Calculated properties

a single W adatom on Pt(111) under 1.5% of biaxial compression by transition-state theory on PBEsol with r2SCAN+rVV10's prefactor (remark: not checked against measurements; the prefactor is assumed, and may be tenfold off) -> per-path rate constant for adatom exchange with a surface atom at 25 °C 3.5e-08 s⁻¹, per-path rate constant for adatom exchange with a surface atom at 100 °C 0.00038 s⁻¹, per-path rate constant for adatom exchange with a surface atom at 250 °C 15 s⁻¹, per-path rate constant for adatom exchange with a surface atom at 400 °C 5500 s⁻¹
single Zn atom adsorbed on Au(111) by transition-state theory on r2SCAN+rVV10 (remark: this method missed its lab check on barriers; the prefactor is assumed, and may be tenfold off) -> per-path rate constant for adatom exchange with a surface atom at 25 °C 720 s⁻¹, per-path rate constant for adatom exchange with a surface atom at 100 °C 58000 s⁻¹, per-path rate constant for adatom exchange with a surface atom at 250 °C 8.5e+06 s⁻¹, per-path rate constant for adatom exchange with a surface atom at 400 °C 1.4e+08 s⁻¹
Ge4S3Se (space group P-1, No. 2), F interstitial defect, an ordered alloy by DD-RSH-CAM -> nearest-neighbour F–Ge distance, charge state +1 1.71 Å, nearest-neighbour F–Ge distance, charge state -1 2.05 Å
O_3≡Si• defect near the SiO2/Si(001) interface (model 2), 2.6 Å into the amorphous SiO2 from interface 1, total charge 0, reaction: Si• + NH3 → Si-NH2 + H by LC-ωPBE (remark: one path at one site in one model; the bonds that change differ from those named; the released atom ends up bonded, not free; only one step of a longer route, starting from an intermediate; not checked against measurements) -> apparent reaction barrier measured from the isolated neutral dangling bond and gaseous NH3 0.60 eV, formation energy of the final state from the neutral dangling bond and gas-phase NH3 -0.70 eV
alpha-Ga2O3 (space group R-3c, No. 167), Mo-for-Ga substitution, charge +3 by PBEsol (partly with r2SCAN force constants) + T-matrix (remark: not checked against measurements; the defect's scattering is probably a little low; a charged defect's resonance can depend on the cell's size; the change in the bonds probably reaches beyond the atoms calculated) -> lowest resonant phonon-scattering frequency, sharp or broad, from the scattering phase shifts 2.9 THz
CH3O adsorbed on a (111) iridium surface already carrying 3.1 acetylacetonate groups per square nanometer, 1.61 nm² cell, acac: acetylacetonate by rev-vdW-DF2 (remark: the layer has a lower arrangement that the search missed; the search may have missed a lower arrangement of the layer) -> adsorbate net charge from Bader charge analysis -0.49 e, adsorption-induced work function shift Δφ 0.03 eV, highest adsorbate normal-mode frequency (harmonic approximation) 2857 cm⁻¹
initially bare Si(111), with adatoms and rest atoms (2×2), after adsorbing 3.9 F per nm², removal of one surface atom as SiF2(g), 1.53 nm² cell by r2SCAN+rVV10 (remark: not checked against measurements; an upper bound) -> ΔE_removal at the most favorable site found, with any ligands drawn from the surface 3.55 eV
GaN, Fe-for-Ga substitution next to a Li-for-Ga substitution, charge -1, spin 3, about Cs symmetry, nucleus: Ga with 4 N at 1.90 to 1.98 Å, 3.15 Å from the atom with the most spin, mean of 2 alike by HSE06 (remark: a state with opposed spins is lower; not HSE06's ground state; the isotropic part lacks core polarization) -> ⁶⁹Ga isotropic hyperfine coupling 11.6 MHz, b(⁶⁹Ga) (axial hf term, A∥ = a + 2b) 1.24 MHz
hydroxylated α-Al2O3(0001) (15.3 bridging OH/nm²), ordered monolayer of the silanetriol C11H24O3Si (O-H* + R-Si(OH)3 → O-Si(OH)2R* + H2O, R = undec-10-enyl), 5.11 molecules per nm², 1 per cell by r2SCAN+rVV10 on rev-vdW-DF2 geometries (remark: not checked against measurements; the silanes aren't cross-linked) -> ΔE_rxn per molecule (vs uncoated surface + gas, negative if favourable) -0.81 eV
an O vacancy holding one H in amorphous In-W-Zn oxide (In:W:Zn = 3:1:2), charge +1, with H bonded to Zn at 1.66 Å, Zn at 1.68 Å, and 2.48 Å from the nearest O by r2SCAN (remark: a learned potential made the glass; this method's wavenumbers just missed their lab check) -> harmonic ν_max of H 1416 cm⁻¹, Bader net charge on hydrogen -0.42 e
the gas-phase reaction Ru(C2H5)Cp(CO)2 + Si(NH2)(OSiH3)3 → Ru(NHSi(OSiH3)3)Cp(CO)2 + C2H6, second reactant: a molecular model of an amino group on oxide; surface modeled: silicon oxynitride by PBE0-D3(BJ)//ωB97X-D3(BJ) (remark: not checked against measurements) -> reaction enthalpy ΔH_r (298 K) -4.2 kJ mol⁻¹
reactant complex of the gas-phase reaction Ru(acac)2(CO) + C6H5OH → RuH(OC6H5)(acac)2(CO), singlet; second reactant: a molecular model of a phenolic hydroxyl; surface modeled: an oxidised carbon mask, or a resist; acac: acetylacetonate by PW6B95-D3(BJ)//ωB97X-D3(BJ) (remark: not checked against measurements) -> enthalpy relative to the separated reactants at 298 K -71.9 kJ mol⁻¹
TaN (space group P-6m2), interstitial S, S takes a site of N and pushes that atom out, under 1 bar each of H2S and H2, if no compound forms by r2SCAN+rVV10 on rescaled r2SCAN geometries (remark: not checked against measurements; the small cell strains the interstitial, raising its energy) -> base-10 logarithm of the solid solubility of sulfur at 100 °C in atoms per matrix atom -95.2, base-10 logarithm of the solid solubility of sulfur at 400 °C in atoms per matrix atom -54.0, base-10 logarithm of the solid solubility of sulfur at 800 °C in atoms per matrix atom -34.7
amorphous In-Ga-Zn oxide (In:Ga:Zn = 1:2:1), O atom (neighbours Ga at 1.82 Å (which has 4 O), Ga at 1.85 Å (4 O), In at 2.30 Å (4 O); 3.62 Å from the defect) at an O vacancy (charge 0; the missing O was bonded to 1 In and 3 Ga; nearest metals Ga at 1.4 Å, In at 2.0 Å, Ga at 2.3 Å, Ga at 2.6 Å and Ga at 3.5 Å) by LAK with a full core hole on r2SCAN geometries (remark: such values missed their lab check; a learned potential made the glass) -> defect-induced shift of the same atom's O K-edge onset -0.41 eV, ΔE_centroid (O K-edge XAS, relative to the same atom without the defect) -0.07 eV
CH3OH* + Cl* → CH3O* + HCl* on Mo(110) (5.3 Cl/nm² precoverage), 1.12 nm² cell by optB88-vdW//rev-vdW-DF2 (remark: not checked against measurements; the layer rearranges into a higher form than its reference, and a lower one may exist; an adsorbed state may be short-lived) -> reaction energy with each species adsorbed separately 0.71 eV
fluorinated wurtzite ZnO(10-10), with 11.9 F per nm², band of the antisymmetric Zn-O stretch of O bonded to four Zn (8 modes per cell), 1.3 nm² cell by r2SCAN+rVV10 (remark: such values missed their lab check in r2SCAN+rVV10) -> intensity-weighted band centre (harmonic) 519 cm⁻¹
surface-hydroxylated m-HfO2(-111) (2.3 OH_t and 2.3 OH_br per nm²), Ge atom (bonded to 4 Cl, and to 2 O of the surface) of intact adsorbed GeCl4, coverage 0.76 per nm² by HSE06 ΔSCF on r2SCAN+rVV10 geometries (remark: not checked against measurements; a 3p hole stands in for the 3d one; at best metastable, as a reacted form is lower) -> Ge 3d5/2 BE shift from Ge with 4 bonded Cl neighbors in GeCl4 vapor -2.50 eV
InGaZnO4 in a low-density amorphous state at 5.53 g/cm³, Zn atom (bonded to 4 O; 3.30 Å from the defect) at an O vacancy holding two H (charge 0; as two H on metals; the missing O was bonded to 3 In and 1 Ga; nearest metals Ga at 1.9 Å, In at 2.3 Å, In at 2.4 Å, In at 2.8 Å and Zn at 3.3 Å) by HSE06 on r2SCAN geometries (remark: such values missed their lab check; a learned potential made the glass; includes a lasting rearrangement of the glass) -> C_Q(⁶⁷Zn) -21.9 MHz
tetragonal rutile O2Sn, Re-for-Sn substitution, charge +2, spin 1/2, about D2h symmetry, nucleus: O with 1 Re at 1.94 Å and 2 Sn at 2.14 to 2.17 Å, 1.94 Å from the atom with the most spin, mean of 4 alike by HSE06 -> Fermi contact hyperfine coupling a_iso of ¹⁷O -0.44 MHz, ¹⁷O anisotropic hfi parameter (A∥ − a)/2 -5.84 MHz, C_Q(¹⁷O) 3.44 MHz, electric field gradient asymmetry parameter 0.46, Voronoi atomic spin population ρ 0.035 electrons, atomic p spin population ρ_p (PAW sphere) 0.004 electrons
3C-SiC (F-43m) with Cd on 1.56% of the Si sites (7.6×10²⁰ cm⁻³), periodic array of neutral dopants, at the undoped r2SCAN lattice, no spin-orbit coupling by LAK on r2SCAN geometries (remark: not checked against measurements; the valence band edge is ill-defined) -> calculated mean energy of the majority-spin in-gap impurity band above the valence band maximum 0.23 eV, calculated minimum energy E_min of the impurity-derived majority-spin gap states (vs. VBM) 0.13 eV, calculated highest energy of the dopant-induced gap band in the majority spin channel with respect to the VBM 0.32 eV, occupation of the spin-up (majority) impurity band in the bandgap 100 %, percentage cadmium character of the dopant-induced in-gap band in the majority spin channel 14 %, percentage of the dopant-induced majority-spin band in the gap residing on the atoms next to cadmium 34 %
amorphous In-Ga oxide (In:Ga = 2:1), O atom (neighbours Ga at 1.85 Å (which has 4 O), In at 2.08 Å (5 O), In at 2.31 Å (5 O); 2.19 Å from the defect) at an O vacancy (charge +2; the missing O was bonded to 2 In and 2 Ga; nearest metals In at 2.1 Å, Ga at 2.2 Å, In at 2.2 Å, Ga at 2.5 Å and Ga at 3.7 Å) by LAK on r2SCAN geometries (remark: such values missed their lab check; a learned potential made the glass) -> nuclear quadrupole coupling constant C_Q of ¹⁷O 5.18 MHz, quadrupolar asymmetry parameter η_Q 0.77
P_Si substituent at a Si dangling-bond site with three N back-bonds near the Si3N4/polar-Al0.25Ga0.75N interfaces, 1.0 Å into the amorphous Si3N4 from interface 2, the N face, (000-1), of Al0.25Ga0.75N against Si3N4 by HSE06 (remark: one site in one model; a metastable level; this method missed its lab check) -> Fermi level position above the Al0.25Ga0.75N VBM where the stable charge state changes between +1 and 0 1.60 eV
an extra Ga atom in amorphous Ni55W45, relaxed from the largest voids, mean over sites by r2SCAN (remark: a learned potential made the glass) -> electrons lost by Ga at its resting site (Bader analysis) 0.10 e, Bader volume of Ga at its equilibrium site 12.5 Å3, Ga magnetic moment at the energy minimum 0 μB, minimum interatomic distance to Ga at its resting site 2.36 Å
N5Ta4 (space group I4/m, No. 87), Cd-for-N substitution, the lowest of the inequivalent sites, rich limits set by the pure elements or spontaneous vacancies, ignoring other compounds by optB86b-vdW on r2SCAN geometries (remark: not checked against measurements) -> solution energy of Cd under Ta-rich conditions, relative to bulk Cd 3.30 eV, solution energy of Cd under N-rich conditions, relative to bulk Cd 5.34 eV
Cu2O(111) slab with 4.8 HBr per nm² adsorbed on its originally bare surface, 1.24 nm² cell by RPBE//r2SCAN+rVV10 (remark: a rebuilt layer, which a real surface needn't reach) -> ΔE_vac vs. the unmodified surface (referenced to the potential deep in the slab) 0.73 eV
MgO, Sc-for-Mg substitution next to a Ti-for-Mg substitution, charge 0, spin 3/2, about C2v symmetry, nucleus: O with 4 Mg at 2.01 to 2.14 Å, 1 Sc at 2.12 Å and 1 Ti at 2.17 Å, 2.17 Å from the atom with the most spin, mean of 2 alike by HSE06 -> Fermi contact hyperfine coupling a_iso of ¹⁷O 1.86 MHz, ¹⁷O anisotropic hfi parameter (A∥ − a)/2 1.73 MHz, C_Q(¹⁷O) 0.56 MHz, electric field gradient asymmetry parameter 0.19, Voronoi atomic spin population ρ 0.087 electrons, local s-channel spin population (PAW-sphere projection) -0.001 electrons
perovskite CaTiO3 with 1 substitutional Zn_Ti and 1 V_O in 8 formula units, lowest arrangement found, stress-free, space group P1, pseudocubic axes a ≤ b ≤ c, single domain at 0 K and fixed strain by LDA (remark: the same calculation in r2SCAN+rVV10 missed its lab check; the cell is polar, so this may be a frozen ferroelectric's response; r2SCAN+rVV10 overestimates undoped CaTiO3's permittivity) -> average static dielectric constant 103, static ε_r (E ∥ a) 76.8, static ε_r along b 115, static ε_r along c 116
gas-phase ion-pair formation e⁻ + ScCl2(OtBu) → ScCl(OtBu)⁺ + Cl⁻ + e⁻ by CCSD(T)//ωB97X-D3(BJ) (remark: not checked against measurements) -> thermochemical threshold E_th(0 K) 8.00 eV
4H-CSi, Ge-for-Si substitution next to a Si vacancy, on the hexagonal site of Si and the hexagonal site of Si, net spin 3 μB at charge -1 and 2 μB at charge -2, in a metastable form at charge -2 by HISS (remark: the spin is unsure; the pair isn't bound at some charges; from an extrapolated curve; such barriers missed their lab check, and real ones can be far lower) -> classical activation energy for electron capture at charge -1, from the CC diagram 0.10 eV
amorphous phase of In-Ga-Zn-O with 1:1:2 cation stoichiometry, O atom (bonded to 2 Ga and 1 Zn; 3.10 Å from the defect) at an O vacancy (charge +2; the missing O was bonded to 4 Zn; nearest metals Zn at 2.2 Å, Zn at 2.5 Å, Zn at 2.6 Å, Ga at 3.3 Å and Ga at 3.6 Å) by r2SCAN (remark: not checked against measurements; a learned potential made the glass; without the cell's charged background, about 0.2 eV higher per unit of positive charge; with the core hole its sign may differ) -> initial-state oxygen 1s core-electron binding energy minus its mean value in the film without defects 0.76 eV, initial-state ΔBE(O 1s) vs. the same atom without the defect 0.23 eV
non-crystalline In-Ga oxide of metal composition In:Ga = 1:2, Ga atom (bonded to 5 O; 2.72 Å from the defect) at an O vacancy holding two H (charge +2; as one H on metal and a hydroxyl; the missing O was bonded to 2 In and 1 Ga; nearest metals Ga at 1.9 Å, In at 2.3 Å, In at 2.4 Å, In at 3.4 Å and Ga at 3.5 Å) by r2SCAN (remark: such values missed their lab check; a learned potential made the glass; includes a lasting rearrangement of the glass) -> C_Q(⁷¹Ga) 24.6 MHz, quadrupolar asymmetry parameter η_Q 0.07
non-crystalline In-Ga oxide of metal composition In:Ga = 1:5, O atom (bonded to 3 Ga; 3.82 Å from the defect) at interstitial H (charge +1; as a hydroxyl; nearest metals Ga at 2.3 Å, In at 2.4 Å, Ga at 2.5 Å, In at 2.7 Å and Ga at 2.8 Å) by HSE06 on r2SCAN geometries (remark: such values missed their lab check; a learned potential made the glass) -> nuclear quadrupole coupling constant C_Q of ¹⁷O 5.79 MHz